DFT-r2SCAN predicts that Y5PtSe4 (space group I4/mmm) has a width of hyperbolic range of 0.00 eV and a mean interband ε2 from 800 to 2500 nm of 25. DFT-r2SCAN predicts that ordered Mg0.75Zn0.25Zr3 (space group P4/mmm) has an elastic constant (C11) of 127 GPa, an elastic constant (C12) of 61.4 GPa, an elastic constant (C13) of 61.6 GPa, an elastic constant (C33) of 128 GPa, an elastic constant (C44) of 51.9 GPa and an elastic constant (C66) of 51.7 GPa. DFT-r2SCAN gives AuCu3-type LaPd3 a field gradient Vzz (La) of 0.00 ×10²¹ V/m². r2SCAN+rVV10 gives As2Po (space group P-3m1) a volume of 25.9 Å³/atom. r2SCAN+U shifted to the HSE06 gap gives Ni2ZrSnO6 (space group R3) a refractive index at long wavelengths of 2.05, an electronic permittivity of 4.19, a refractive index at 589 nm of 2.09, a birefringence at long wavelengths of 0.032, a birefringence at 589 nm of 0.034 and a Abbe number of 33. r2SCAN shifted to the HSE06 gap gives La2Al4O9 (space group Pbam) an onset of direct absorption at 1 per μm of 5.38 eV, a calculated onset above band gap of 0.09 eV, an onset of direct absorption at 10 per μm of 5.89 eV, a direct absorption at 589 nm of 0.00 per μm and an efficiency of an ideal solar cell 0.5 μm thick by direct absorption of 0.0 %. r2SCAN shifted to the HSE06 gap gives PaSiO4F (space group C2/m) a refractive index at 589 nm (along a) of 1.83, a refractive index at 589 nm (perpendicular to the ab plane) of 1.85 and a refractive index at 589 nm (along b) of 1.85. r2SCAN+rVV10 gives Au3Bi4 (space group C2/m) a width of hyperbolic range of 0.00 eV and a mean interband ε2 from 800 to 2500 nm of 66. r2SCAN shifted to the HSE06 gap gives Cs3PmNb2O8 (space group P-3m1) a refractive index at long wavelengths of 1.80, an electronic permittivity of 3.24, a refractive index at 589 nm of 1.83, a birefringence at long wavelengths of 0.033, a birefringence at 589 nm of 0.035 and a Abbe number of 40. DFT-r2SCAN predicts that Ca3PdAl3 (space group C2/m) has an interband ε2 (3 eV) of 4.7 and an interband ε2 (5 eV) of 4.5. DFT-r2SCAN predicts that CaIrInSn (space group Amm2) has a field gradient Vzz (In) of 12.1 ×10²¹ V/m², a field gradient's asymmetry (In) of 0.21, a quadrupole coupling size (In) of 226 MHz, a highest NQR line (In) of 37.5 MHz, a field gradient Vzz (Sn) of 13.8 ×10²¹ V/m² and a field gradient's asymmetry (Sn) of 0.34. r2SCAN+rVV10 predicts that EuUTe4 (space group Imm2) has a states at Fermi level with spin-orbit coupling of 1.05 per eV per atom. r2SCAN+rVV10 gives C9H4ClNO4 (space group P2_1/c) a quadrupole coupling size (Cl) of 72.5 MHz and a highest NQR line (Cl) of 36.6 MHz. DFT-r2SCAN predicts that chalcopyrite Ga2AsP (space group I-42d) has a hydrostatic bulk modulus of 80.0 GPa. r2SCAN+rVV10 predicts that NbS4I (space group C2/c) has a formation energy of -0.64 eV/atom. r2SCAN+rVV10 predicts that La4GeAs2S (space group P2/m) has a wavelength (dip in reflectance) of 530 nm and a reflectance (dip in reflectance) of 28 %.